Calculated properties

| compound | space group | theory | result |
|---|---|---|---|
| CaBi2InO6 | R3 | r²SCAN | quadrupole coupling size (In) 89.4 MHz; highest NQR line (In) 14.9 MHz |
| Y2Rh2Au | P4/mbm | r²SCAN | bulk modulus 117 GPa |